Q: What does ωB97X-D3(BJ) give for gaseous TaCl4(dmae)⁺ (doublet, cation of: tetrachloro(2-dimethylaminoethoxo)tantalum)?
A: The Hirshfeld charge q(Ta) is 0.66 e, the lowest Hirshfeld (stockholder) charge at any one chlorine centre is -0.06 e, the highest net charge on an individual chlorine atom from Hirshfeld population analysis is 0.06 e, the Hirshfeld charge on the 2-dimethylaminoethoxo ligand is 0.32 e, the net Hirshfeld spin population at the Ta site is 0.01 and the minimum Cl atomic spin population (Hirshfeld) is 0.00.